Computed values

According to rev-vdW-DF2, CF₃ adsorbed on the Ir(111)(2×2)-O surface with O in fcc hollows at 1/4 ML (undissociated, 0.98 molecules/nm²) (remark: a bond of the surface opens) has a shortest bond length between an C atom of the adsorbate and an O atom of the surface of 1.29 Å. At the DD-PBE0 on HSE06 geometries level, the hafnium self-interstitial in baddeleyite-type hafnia (charge +3, spin 1/2, about C1 symmetry, nucleus: Hf with 7 O at 2.06 to 2.19 Å, 3.28 Å from the atom with the most spin) (remark: hardly checked against measurements for such a metal; the orbital term is left out, and may be large; the isotropic part lacks core polarization) shows an isotropic hyperfine coupling constant of ¹⁷⁷Hf of 6.31 MHz and a dipolar ¹⁷⁷Hf hyperfine coupling constant T (A∥ = a_iso + 2T) of 0.20 MHz. According to scalar-relativistic MP2, the isolated neutral Cl–Tl diatomic system (energies in the center-of-mass system, collision at zero impact parameter, lowest state found) (remark: not checked against measurements) has an apsis of the collision at 300 eV of 0.858 Å and an apsis of the collision at 1000 eV of 0.620 Å. At the PBEsol on rescaled r2SCAN geometries level, interstitial N in TiSi [Pnma] (most stable site, N next to 4 Ti and 2 Si, N taken from N2 gas) (remark: not checked against measurements) shows a solution energy E_sol excluding zero-point energy of 0.21 eV and an energy of solution corrected for zero-point vibrations using r2SCAN frequencies of 0.21 eV. At the CCSD(T)//ωB97X-D3(BJ) level, the gas-phase dissociative ionization e⁻ + AlClBr2 → AlBr2⁺ + Cl + 2 e⁻ (remark: not checked against measurements) shows a 0 K thermochemical limit for the reaction of 12.45 eV. According to r2SCAN+rVV10//rev-vdW-DF2, the reaction O2* → 2 O* on Si-terminated MnP-type RhSi(011) (axes b < a < c) (remark: not checked against measurements) has a reaction energy at infinite separation of the adsorbed species of -2.54 eV. At the HSE06 level, Cl on O's site in Dy2O3 [Ia-3] shows a nearest-neighbour Cl–Dy distance, charge state +1 of 2.52 Å, a magnitude of the Cl displacement from its lattice site for defect charge +1 of 0.35 Å, a nearest-neighbour Cl–Dy distance, charge state 0 of 2.53 Å, a magnitude of the Cl displacement from its lattice site for defect charge 0 of 0.37 Å, a nearest-neighbour Cl–Dy distance, charge state -1 of 2.52 Å and a magnitude of the Cl displacement from its lattice site for defect charge -1 of 0.36 Å. According to LAK on r2SCAN geometries, an O atom (bonded to 1 In and 2 Ga; to 2 In and 2 Ga without the defect; 3.88 Å from the defect) at interstitial H (charge +1; as a hydroxyl; nearest metals Ga at 2.5 Å, In at 2.6 Å, In at 2.6 Å, In at 2.9 Å and In at 2.9 Å) in amorphous indium gallium oxide with an atomic In:Ga ratio of 1:2 (remark: such values missed their lab check; a learned potential made the glass; includes a lasting rearrangement of the glass) has a ¹⁷O quadrupolar coupling constant C_Q of 2.92 MHz. At the r2SCAN+rVV10 level, HCHO adsorbed on bare Rh(111) (coverage 1.01 per nm², intact) (remark: this method missed its lab check) shows an adsorption energy (negative if bound) of -1.38 eV. According to LAK on r2SCAN geometries, a Ga atom (bonded to 5 O; 2.38 Å from the defect) at interstitial H (charge -1; as a hydroxyl; nearest metals Ga at 2.4 Å, Zn at 2.6 Å, Zn at 2.6 Å, In at 2.8 Å and Ga at 2.9 Å) in amorphous phase of In-Ga-Zn-O with 2:2:1 cation stoichiometry (remark: such values missed their lab check; a learned potential made the glass; it may ionize in a larger cell; metals trap two of the electrons, and in HSE06 such forms are almost never as stable as charge +1) has a ⁷¹Ga C_Q of 17.2 MHz. At the LDA level, zincblende Al₀.₇₅Sc₀.₂₅N with 8.33% B cation substitution (fully relaxed, single Al₃₂Sc₁₂B₄N₄₈ SQS) (remark: not checked against measurements) shows a lattice parameter a of 4.415 Å. At the ωB97X-D3(BJ) level, the gas-phase oxidative addition Mo(CH2CHCH2)Cp(CO) + SiH4 → MoH(CH2CHCH2)(SiH3)Cp(CO) shows a q_Hirshfeld(Mo) in the first reactant of 0.43 e, an internuclear distance of the reacting Si–H bond in the second reactant of 1.48 Å, a MBO(Si–H) for the reacting bond in the second reactant of 0.96 and a Hirshfeld charge of the silicon atom in the second reactant of 0.29 e. According to binary-encounter-Bethe (BEB) theory on Hartree-Fock orbitals with an ωB97M-V threshold, gaseous InMeF (name: fluoro(methyl)indium) (remark: not checked against measurements) has a total cross section for ionization by electron impact at 70 eV of 7.67 Å², a total cross section for ionization by electron impact at 100 eV of 7.73 Å², a total cross section for ionization by electron impact at 200 eV of 6.59 Å², a total cross section for ionization by electron impact at 500 eV of 4.16 Å² and a total cross section for ionization by electron impact at 1000 eV of 2.62 Å². At the transition-state theory on ωB97M-V//PBE0-D3(BJ) level, the gas-phase reaction Si(nPr)4 → SiH(nPr)3 + propene (remark: not checked against measurements) shows a log10(k∞/s⁻¹) at 200 °C of -24.9, a log10(k∞/s⁻¹) at 300 °C of -18.1 and a log10(k∞/s⁻¹) at 400 °C of -13.3. According to PBEsol, the band of the Si-H stretch of SiH bonded to three Si (4 modes per cell) on Si(100)-(2×1):H,NH₂ (one of each per dimer, NH₂ at the same end of every dimer in a row) (lateral cell size 1.2 nm²) (remark: not checked against measurements) has an IR intensity per cell from the dynamic dipole normal to the surface of 72 km/mol. According to PBEsol on r2SCAN geometries, palladium in place of an titanium atom in amorphous Ti₄₂C₁₇N₄₁ (site-averaged) (remark: not checked against measurements; a learned potential made the glass; some hops end in hardly any well; sites were chosen for an easy hop of the host's atom) has an energy barrier for hopping into an adjacent Ti vacancy of 0.49 eV. According to r2SCAN on r2SCAN+rVV10 geometries, a C atom (bonded to H, 2 C and Co; one of 5 alike) of intact adsorbed CoCp(CO)2 on bare (111)-oriented copper surface (surface coverage 1.14 nm⁻²) has an initial-state Bader charge of C (no core hole) of -0.11 e, a Bader charge of C with the core hole (hole charge included) of -1.27 e, a Bader electron gain ΔN of the adsorbate in response to core ionization (overestimates the transferred charge) of 0.80 and a range of initial-state C 1s core-level shifts among like atoms (max − min) of 0.13 eV. According to rev-vdW-DF2, the Si adatom on Ru(0001) (1.7 Si/nm², most stable site) has a perpendicular height of silicon measured from the outermost atoms of the clean surface of 1.73 Å, a Si–Ru nearest-neighbour distance of 2.36 Å and a Si Bader charge of 0.50 e. According to HSE06, Sc on In's site in bixbyite In2O3 [Ia-3] (charge +1, spin 1/2, on the In site with 6 O at a mean 2.19 Å, about C1 symmetry, nucleus: In with 6 O at 2.13 to 2.30 Å, 4.87 Å from the atom with the most spin) (remark: the isotropic part lacks core polarization) has a Fermi contact hyperfine parameter a of ¹¹⁵In of -52.8 MHz and a ¹¹⁵In anisotropic HF coupling A_aniso (A∥ = A_iso + 2A_aniso) of 1.10 MHz. At the r2SCAN level, interstitial Na in a-SiCN:H with 21 at.% H (EF = E_CBM − Eg/2) (remark: not checked against measurements; the glass is a bond-switching model; the cell was lower at charge 0, which isn't counted; the guest binds to a flaw of the glass in some cells) shows a charge state with the lowest formation energy of 1 e. At the r2SCAN level, an In atom (bonded to 5 O; 3.36 Å from the defect) at interstitial H (charge +1; as a hydroxyl; nearest metals Zn at 2.2 Å, Ga at 2.5 Å, In at 2.7 Å, In at 2.7 Å and In at 2.7 Å) in amorphous phase of In-Ga-Zn-O with 5:1:3 cation stoichiometry (remark: such values missed their lab check, which had only other elements; a learned potential made the glass; the structure isn't a minimum in HSE06) shows a ¹¹⁵In nuclear quadrupole coupling constant (C_Q) of -219 MHz and an EFG asymmetry parameter η of 0.89. At the r2SCAN level, the metal with the most spin at an O vacancy (charge +1) in amorphous phase of In-Ga-Zn-O with 2:1:2 cation stoichiometry (remark: not checked against measurements; a learned potential made the glass; the isotropic part lacks core polarization; such forms are almost never the stable ones; most sites may ionize in a larger cell) shows an isotropic ⁶⁷Zn hyperfine coupling (mean over 5 sites where that is Zn) of 322 MHz, an isotropic ⁶⁷Zn hyperfine coupling (lowest of 5 sites where that is Zn) of 226 MHz, an isotropic ⁶⁷Zn hyperfine coupling (highest of 5 sites where that is Zn) of 408 MHz and a scatter (1σ) of the isotropic ⁶⁷Zn hyperfine coupling (over 5 sites where that is Zn) of 74 MHz. At the r2SCAN+rVV10 level, wurtzite GaN with In on 4.17% of the cation sites (stress-free, one quasi-random Ga46In2N48 cell, single domain) shows a frozen-ion piezoelectric stress coefficient e33 of -0.86 C/m², an ion-relaxation contribution to e33 of 1.68 C/m² and an elastic constant C33 without internal-strain relaxation of 458 GPa. At the BEEF-vdW on rev-vdW-DF2 geometries level, an ordered monolayer of the phosphonic acid C11H25O3P (R-PO(OH)2 → RPO3H* + ½ H2, R = undecyl) on bare (110)-oriented molybdenum surface (molecules packed at 3.58 per nm², 1 to a cell) (remark: this kind of calculation missed its lab check; such changes were mostly too negative) shows a WF shift vs. uncoated substrate of -1.83 eV.